Calculated properties

According to r²SCAN, Ba4SrTa4O15 in P-3m1 has an electron effective mass m* of 0.94 m_0.
According to LDA, a Br<sub>Se</sub> center (site 4 of 4) in PdPt<sub>5</sub>Se<sub>12</sub> in C2/m (1 of 24 replaced) has a density of states within about 0.4 eV of the Fermi energy of 0.252 states/eV per atom.
At the SCAN level, Ir<sub>3</sub>O<sub>8</sub>W in Immm (remark: doubtful: it includes the strain energy of another functional's geometry) shows a heat of formation of -1.2 eV/atom.
According to r2SCAN-L, a neutral Ti-on-Ru antisite (next to 2 Al and 6 Ti) in Ti2Ru3RhAl2 in Pmm2 (32-atom cell, from the pure elements) (remark: doubtful: it includes the strain energy of another functional's geometry) has a defect formation energy of 1.8 eV.
At the HISS level, AlS<sub>3</sub>Y<sub>4</sub> in Cmmm shows a density of states within about 0.4 eV of the Fermi energy of 0.280 states/eV per atom.
According to GGA-PBEsol, AgCu<sub>7</sub> in P4/mmm has a lowest optical-branch frequency at the BZ center (negative for an imaginary mode) of 65.69 cm^-1.
According to r2SCAN+rVV10, an ultrathin sheet of γ-Cl<sub>2</sub>Pd in P2<sub>1</sub>/c (4-layer stack) has a calculated bandgap of 0.9 eV.
According to GGA-PBEsol, a neutral Va<sub>Au</sub> center in As<sub>2</sub>AuBaPt in P4/nmm (30-site supercell) has a density of states within about 0.4 eV of the Fermi energy of 0.345 states/eV per atom.
According to PBEsol+SOC, a Ni<sub>Mg</sub> center in CMgN<sub>2</sub> in R-3m (1 of 16 replaced) has a total spin moment per cell of 1.997 μ_B, a max. atomic spin moment m<sub>s</sub> of 1.421 μ_B and a magnitude of the largest atomic orbital magnetic moment of 0.141 μ_B.
According to GGA-PBEsol, inverse Heusler CoGaMn<sub>2</sub> (remark: doubtful) has a density of states within about 0.2 eV of the Fermi energy of 0.296 states/eV per atom, a Fermi-surface average of v<sub>F</sub> of 1.749 10⁵ m/s, a spin polarization near the Fermi level of 78.88 % and a max. atomic spin moment m<sub>s</sub> of 2.585 μ_B.
According to r²SCAN, a Si<sub>Fe</sub> center in L10 FeNi (1 of 16 replaced) has a cell parameter a of 2.517 Å, a lattice parameter c of 3.515 Å, an average distance from the dopant site to its 12 nearest neighbors of 2.491 Å and a ΔV/V (per-atom volumes) of -0.289 %.
According to HSE, the (110) surface of Ca5Mg4Y in P4/mmm (10.9 Å film) has a work function φ of 3.0 eV.
According to GAM, the (100) facet of Mo<sub>6</sub>Ti in Fmmm (7.8 Å thin film) has a density of states within about 0.2 eV of the Fermi energy of 1.021 states/eV per atom.
At the SOGGA level, a Ge<sub>Ga</sub> center (site 2 of 2) in Al<sub>3</sub>Ga<sub>4</sub>Sb<sub>7</sub> in R3 (1 of 8 replaced) shows an energy of substitution of 1.0 eV.
According to r²SCAN, Pb<sub>7</sub>S<sub>3</sub>Se<sub>4</sub> in Cm has a cell parameter a of 7.458 Å, a lattice constant b of 4.306 Å and a lattice parameter c of 24.73 Å.
At the r²SCAN level, the (100) facet of Ag<sub>2</sub>CaGaS<sub>4</sub> in I-42m (16.9 Å thin film) shows a density of states within about 0.2 eV of the Fermi energy of 0.325 states/eV per atom.